DFT results

pristine p(2×2)-reconstructed Ge(100) with buckled dimers, surface Ge atom (bonded to 3 Ge, and to Pt of the adsorbate; 0.2 Å below the adsorbate-free surface's top heavy atom; one of 2 alike) beside intact adsorbed Pt(MeCp)Me3, θ = 0.78 nm⁻² by PBEsol ΔSCF on r²SCAN+rVV10 geometries (remark: its lab check passed, but had no case like this; partly dissociated, with a bond stretched by over 18%; a 3p hole stands in for the 3d one; at best metastable, as a reacted form is lower) -> Ge 3d5/2 BE (vs. E_vac of the adsorbate-free surface, one-point calibration to experiment) 33.31 eV, Ge 3d5/2 binding energy shift relative to the substrate peak -0.51 eV